DFT results

According to DFT-LDA, Ga2Ge2TeS [P2/m, No. 10] has a GaGeTe–GaGeS mixing energy (R-3m endmembers as reference) of 0.971 meV per atom.